Calculated properties

Formula	Case	Functional	Remark	log10 of the backward rate constant in s⁻¹, including ZPE correction, at 125 °C	log10 of the backward rate constant in s⁻¹, including ZPE correction, at 400 °C
Ge dangling-bond defect of the Ge_2O≡Ge type near the interface of GeO2 on Ge(001)	0.9 Å into the Ge from interface 1, total charge 0, reaction: Ge-H + H′2 → Ge-H′ + HH′	RPBE + transition-state theory with a kT/h prefactor	one path at one site in one model; an end point may not be fully relaxed; more than one step, with one saddle converged; the path dips below its end; not checked against measurements	-18.7	-5.6
V_O near the a-HfO2/a-InGaZnO4 interface	0.5 Å into the amorphous InGaZnO4 from interface 2, total charge 0, reaction: the O vacancy + H2 → 2 H on its cations	HSE06 + transition-state theory with a kT/h prefactor	one path at one site in one model; the H2 is bound to the site; not checked against measurements	4.0	7.9